Simulation summary

Within r2SCAN, CuAlSeS [Cc] is found to have a mean interatomic distance between sulfur and its 4 nearest neighbouring atoms of 2.281 Å.
Within PBEsol, the titanium gallium carbide Ti10Ga6C [P-31m] is found to have a density of states N(E) averaged over approximately E_F ± 0.4 eV of 0.921 states/eV per atom, a G_Hill of 76.02 GPa, a Hill Young's modulus E_H of 191.5 GPa, a C11 of 249.9 GPa, a C12 of 100.6 GPa and a C13 of 81.22 GPa.
V_S^0 (next to 1 Ni) in a sheet of nickel tantalum sulfide NiTa2S6 (27-atom cell) was studied in LDA, where its density of states N(E) averaged over approximately E_F ± 0.4 eV equals 0.301 states/eV per atom, its spin polarization ratio near the Fermi energy equals 0.34 % and its highest spin moment of any atom equals 0.237 μ_B.
Within r2SCAN, Ag_Ir in intermetallic TiIr2Al [I4/mmm] (1 in 16) (remark: doubtful) is found to have a cell length c of 6.785 Å.
H_i^0 in NaCl-type lanthanum monoantimonide (32-atom cell) was studied in optB88-vdW, where its density of states N(E) averaged over approximately E_F ± 0.4 eV equals 0.319 states/eV per atom.
Within PBEsol, a (100)-oriented surface of rhodium nickel phosphide RhNiP [P4/nmm] (6.9 Å film) is found to have a calculated VBM–CBM gap of 0.00 eV.
Within PBEsol, Sb_S in Cd2HgSTe2 [I-4m2] (1 in 5) (remark: doubtful: the moment doesn't fit the electron count, so bands are partly filled on this k-mesh) is found to have a total magnetization of the cell of 0.888 μ_B and a highest spin moment of any atom of 0.204 μ_B.
A (110)-oriented surface of titanium iridium oxide TiIrO4 [I41md] (4.6 Å film) was studied in PBEsol, where its density of states N(E) averaged over approximately E_F ± 0.2 eV equals 0.801 states/eV per atom.
The (100) surface of SrAu3Sn2 [C2/m] (8.3 Å film) was studied in r2SCAN, where its average nearest-neighbor distance ⟨d_NN⟩ equals 2.803 Å, its separation of the film's two opposite outermost atomic planes equals 7.233 Å and its shortest interatomic distance equals 2.684 Å.
A (11-20)-oriented surface of francium lutetium sulfide FrLuS2 [R-3m] (7.9 Å film) was studied in sX-LDA, where its calculated VBM–CBM gap equals 2.59 eV.
Within rev-vdW-DF2, the (110) surface of ZnGaBi [F-43m] (4.6 Å film) (remark: doubtful: it includes the strain energy of another functional's geometry) is found to have a γ_surf of 0.49 J m-2.
Within PET-OMat-S (machine-learned potential), HgZn4STe4 [R3m] is found to have a C44 of 16.56 GPa, a Hill-averaged Poisson ratio of 0.310, a v_L (polycrystal) of 3.431 km/s, a v_t (polycrystal) of 1.800 km/s and a Debye temperature from elastic constants of 195.0 K.
Within TASK, the (11-20) surface of ScO [R-3m] (13.1 Å film) is found to have a work function φ of 2.14 eV.
Sn_Ga (next to 4 As) in As2GaIn2Sb [Pmm2] (1 in 4) was studied in r2SCAN, where its calculated E_LUMO − E_HOMO equals 0.000 eV.
Within PET-OMat-S (machine-learned potential), Lu_Mo in molybdenum diphosphide [Cmc21] (1 in 12) is found to have an energy of substitution of 0.20 eV.
The (11-20) surface of CsRhSe2 [P-3m1] (5.8 Å film) was studied in r2SCAN, where its average nearest-neighbor distance ⟨d_NN⟩ equals 2.687 Å, its separation of the film's two opposite outermost atomic planes equals 5.404 Å and its shortest interatomic distance equals 2.394 Å.